Simulation summary

[r2SCAN] Mn2AgAuCu2Al2 (P-4m2) (remark: doubtful): mean density of states in a window of roughly ±0.4 eV centred on EF = 0.281 states/eV per atom, spin polarization P close to the Fermi level = -21.09 %